Simulation summary

formula	space group	system	theory	remark	EA [eV]
rhombohedral ScAlN2(11-20) slab	R-3m, no. 166	9.1 Å slab	DFT (LDA)	-	3.24
monoclinic In2Al2PAs3(0 1 0) slab	Cm, no. 8	8.2 Å slab	PBEsol+D3	-	3.96
rhombohedral InAlO3(11-20) slab	R3m, no. 160	8.1 Å slab	DFT-PBEsol	-	4.97
monoclinic Mo2S3Se	P2_1/m, no. 11	sheet, layer number N = 1	r2SCAN+D3(BJ)	doubtful	4.44
aragonite-type SrCO3(0 0 1) slab	-	16.8 Å slab	LAK	-	0.39
rhombohedral K4BePAs(11-20) slab	R3m, no. 160	14.2 Å slab	hybrid DFT (HSE06)	-	2.02
TiGeO4	Cmmm	(010) surface, 6.4 Å film	hybrid DFT (HSE06)	-	5.63
diamond cubic Si(1 1 0) slab	Fd-3m, no. 227	H-passivated thin film, t = 15.4 Å	DFT (LDA)	-	4.00